Calculated properties

DFT-r2SCAN gives CoCu2BaSe4 (Ama2, no. 40) a square root of the per-axis mean-square displacement (MSD) of Ba at 298 K of 0.123 angstrom, a square root of the per-axis mean-square displacement (MSD) of Cu at 298 K of 0.123 angstrom, a square root of the per-axis mean-square displacement (MSD) of Co at 298 K of 0.109 angstrom and a square root of the per-axis mean-square displacement (MSD) of Se at 298 K of 0.118 angstrom.
DFT-r2SCAN gives InBiO3 (Pnma, no. 62) a square root of the per-axis mean-square displacement (MSD) of Bi at 298 K of 0.083 angstrom, a square root of the per-axis mean-square displacement (MSD) of In at 298 K of 0.068 angstrom and a square root of the per-axis mean-square displacement (MSD) of O at 298 K of 0.097 angstrom.
DFT-r2SCAN gives Cu2SiSe3 (Cc) a square root of the per-axis mean-square displacement (MSD) of Cu at 298 K of 0.130 angstrom, a square root of the per-axis mean-square displacement (MSD) of Si at 298 K of 0.091 angstrom and a square root of the per-axis mean-square displacement (MSD) of Se at 298 K of 0.097 angstrom.
r2SCAN+U gives PdMnY2O6 (P21/c, no. 14) a square root of the per-axis mean-square displacement (MSD) of Y at 298 K of 0.070 angstrom, a square root of the per-axis mean-square displacement (MSD) of Mn at 298 K of 0.057 angstrom, a square root of the per-axis mean-square displacement (MSD) of Pd at 298 K of 0.061 angstrom and a square root of the per-axis mean-square displacement (MSD) of O at 298 K of 0.081 angstrom.
DFT-r2SCAN gives Cu2LiSbS4 (I-42m, no. 121) a square root of the per-axis mean-square displacement (MSD) of Li at 298 K of 0.144 angstrom, a square root of the per-axis mean-square displacement (MSD) of Cu at 298 K of 0.135 angstrom, a square root of the per-axis mean-square displacement (MSD) of Sb at 298 K of 0.096 angstrom and a square root of the per-axis mean-square displacement (MSD) of S at 298 K of 0.109 angstrom.
r2SCAN+U gives Fe3(PO4)2(OH)2 (P21/c) a square root of the per-axis mean-square displacement (MSD) of Fe at 298 K of 0.076 angstrom, a square root of the per-axis mean-square displacement (MSD) of H at 298 K of 0.150 angstrom, a square root of the per-axis mean-square displacement (MSD) of P at 298 K of 0.067 angstrom and a square root of the per-axis mean-square displacement (MSD) of O at 298 K of 0.096 angstrom.
r2SCAN+U predicts that MnZnO2 (I-42d, no. 122) has a square root of the per-axis mean-square displacement (MSD) of Zn at 298 K of 0.091 angstrom, a square root of the per-axis mean-square displacement (MSD) of Mn at 298 K of 0.095 angstrom and a square root of the per-axis mean-square displacement (MSD) of O at 298 K of 0.091 angstrom.
DFT-r2SCAN gives ZnCaGe2N4 (I-4, no. 82) a square root of the per-axis mean-square displacement (MSD) of Ca at 298 K of 0.100 angstrom, a square root of the per-axis mean-square displacement (MSD) of Zn at 298 K of 0.085 angstrom, a square root of the per-axis mean-square displacement (MSD) of Ge at 298 K of 0.064 angstrom and a square root of the per-axis mean-square displacement (MSD) of N at 298 K of 0.079 angstrom.
r2SCAN+rVV10 predicts that K2Na(CO3)(HCO3)·2H2O (Pnma, no. 62) has a square root of the per-axis mean-square displacement (MSD) of K at 298 K of 0.145 angstrom, a square root of the per-axis mean-square displacement (MSD) of Na at 298 K of 0.149 angstrom, a square root of the per-axis mean-square displacement (MSD) of H at 298 K of 0.184 angstrom, a square root of the per-axis mean-square displacement (MSD) of C at 298 K of 0.123 angstrom and a square root of the per-axis mean-square displacement (MSD) of O at 298 K of 0.158 angstrom.
DFT-r2SCAN predicts that FeAs2 (Pnnm) has a square root of the per-axis mean-square displacement (MSD) of Fe at 298 K of 0.053 angstrom and a square root of the per-axis mean-square displacement (MSD) of As at 298 K of 0.059 angstrom.
DFT-r2SCAN predicts that beta-ZrSi has a square root of the per-axis mean-square displacement (MSD) of Zr at 298 K of 0.058 angstrom and a square root of the per-axis mean-square displacement (MSD) of Si at 298 K of 0.065 angstrom.
r2SCAN+rVV10 gives Bi2GeSe4 (R3m) a square root of the per-axis mean-square displacement (MSD) of Bi at 298 K of 0.113 angstrom, a square root of the per-axis mean-square displacement (MSD) of Ge at 298 K of 0.128 angstrom and a square root of the per-axis mean-square displacement (MSD) of Se at 298 K of 0.112 angstrom.